Computed values

When cubic lanthanum orthoferrite [No. 221] (at p = 4 GPa) is calculated with revPBE, the calculated band-gap energy is 0.00 eV. We ran DFT-r2SCAN on hexagonal ZrNbN2 [No. 187] (-1.5% biaxial strain parallel to (0001)) and found that its volume is 11.0 Å³/atom. We ran vdW-DF-C09 on rhombohedral Ba2LaTaO6 [No. 148] and found that its E_f is -3.52 eV per atom. When rhombohedral CdZnPbGeO6 [No. 146] (at the lattice parameters of CdZnSnGeO6) is calculated with DFT-PBE (remark: doubtful), the reciprocal of the direction-averaged inverse hole effective mass is 1.843 mₑ. We ran DFT-PBE on tetragonal Ca3LaPb8 [No. 115] and found that its volume is 34.4 Å³/atom. We ran GFN1-xTB (tight binding) on monoclinic Si2GeN4 [No. 11] (uniaxial [010] strain of +1%) and found that its volume is 11.9 Å³/atom. We ran PET-OMat-S (machine-learned potential) on rhombohedral PdNiSi4 [No. 166] (remark: doubtful: it relaxed to a cell whose proportions differ from the given one's by over 8%) and found that its elastic constant C44 is 27.74 GPa, its VRH Poisson's ratio is 0.388, its isotropic aggregate V_P is 5.811 km s⁻¹, its transverse sound velocity v_t of the polycrystalline aggregate is 2.485 km s⁻¹ and its Debye temperature from elastic wave velocities is 340.3 K. When ScTaO4 [P21] is calculated with DFT-PBE, the ⟨d_NN⟩ (Sc site, 7-fold coordination) is 2.182 angstrom. We ran DFT-PBE on monoclinic ZrMnAu [No. 12] (-3% biaxial strain parallel to (010)) and found that its density of states N(E) averaged over approximately E_F ± 0.2 eV is 0.909 states/eV per atom, its near-E_F spin polarization is -4.17 % and its largest local magnetic moment (spin contribution) is 3.179 Bohr magnetons. When hexagonal LiMgC12 [No. 191] is calculated with PET-MAD-S 1.6 (machine-learned potential) (remark: without LO-TO splitting), the ω_max(Γ) is 1276 cm⁻¹. When wurtzite indium(III) nitride (+1% biaxial strain parallel to (0001)) is calculated with DFT-PBEsol, the ε_zz (z normal to the (0001) plane) is -0.817 %. We ran PET-MAD-S 1.6+D3(BJ) (machine-learned potential) on hexagonal MoWS4 [No. 187] and found that its lowest ω_opt(Γ) (< 0 if imaginary) is 32.20 cm⁻¹. When ZrTa2RuCo [P4/mmm] is calculated with DFT-PBE, the E_f is -0.23 eV per atom. We ran GFN1-xTB (tight binding) on TaSi6C5Ge2 [R3m] and found that its density of states N(E) averaged over approximately E_F ± 0.4 eV is 0.316 states/eV per atom. When trigonal Rb4GaTaF12 [No. 164] is calculated with AM05, the calculated band-gap energy is 4.17 eV. We ran DFT-PBEsol on monoclinic HfCoNi2Si4 [No. 6] and found that its volume is 12.8 Å³/atom. We ran PET-MAD-S 1.6 (machine-learned potential) on tetragonal Nb2Ta3 [No. 139] and found that its elastic constant C44 is 26.93 GPa, its VRH Poisson's ratio is 0.404, its isotropic aggregate V_P is 3.422 km s⁻¹, its transverse sound velocity v_t of the polycrystalline aggregate is 1.376 km s⁻¹ and its Debye temperature from elastic wave velocities is 176.4 K. When CsCl-type VMn (+5.4% shear deformation between [001] and [110]) is calculated with DFT-PBE, the calculated band-gap energy is 0.00 eV. When cubic TaGe [No. 216] is calculated with DFT-PBE, the volume is 25.1 Å³/atom. We ran MACE-MPA-0 (machine-learned potential) on TiWTe8 [P422] and found that its elastic constant C44 is 17.94 GPa. We ran DFT-PBEsol on rhombohedral MnCdC2O6 [No. 148] (at the lattice parameters of MnFeC2O6) and found that its Hill shear modulus is 45.63 GPa, its E_VRH is 125.5 GPa, its elastic constant C11 is 288.8 GPa, its elastic constant C12 is 160.7 GPa, its elastic constant C13 is 138.5 GPa and its elastic constant C33 is 159.6 GPa. We ran DFT-PBEsol on tetragonal ScInN2 [No. 141] (at p = 5 GPa) and found that its a-axis length is 4.542 angstrom, its length of lattice vector c is 9.008 angstrom, its ρ_calc is 6.713 g/cc, its average nearest-neighbor distance is 2.211 angstrom, its minimum distance from N to its nearest neighbors is 2.190 angstrom and its maximum distance from N to its first-shell neighbors is 2.314 angstrom. When rhombohedral Sc4InN5 [No. 166] (uniaxial [11-20] strain of +1.5%) is calculated with DFT-r2SCAN, the length of lattice vector c is 39.05 angstrom, the ρ_calc is 5.125 g/cc, the average nearest-neighbor distance is 2.253 angstrom, the minimum distance from In to its nearest neighbors is 2.297 angstrom, the maximum distance from In to its first-shell neighbors is 2.328 angstrom and the ⟨ε_⊥⟩ is -0.288 %. We ran PBE+D3(BJ) on rhombohedral InGa4P2Sb3 [No. 160] (+0.75% biaxial strain parallel to (0001)) and found that its density of states N(E) averaged over approximately E_F ± 0.2 eV is 0.032 states/eV per atom.